First-principles data

Formula & Symmetry & Functional & R at λ = 450 nm [%] & R at λ = 550 nm [%] & R at λ = 633 nm [%] & R at λ = 650 nm [%] \\
\hline
Nb$_2$C & P-3m1 & r2SCAN & 50 & 52 & 54 & 54 \\
SnAu$_3$Sr & I4mm & r2SCAN & 55 & 70 & 67 & 67 \\
Cu2AuZn2 & C2/m & r2SCAN & 54 & 67 & 87 & 88 \\
SnAl$_2$Ag$_9$ & P4/mmm & r2SCAN & 60 & 79 & 85 & 85 \\
AlPdRhMn & I-4m2 & r2SCAN & 56 & 58 & 57 & 57 \\
GaPdPr & Pnma & r2SCAN & 42 & 49 & 59 & 59 \\
La2Ag2GeSi & P3m1 & r2SCAN & 45 & 46 & 53 & 55 \\
ZnV & P4/mmm & r2SCAN & 61 & 53 & 49 & 47 \\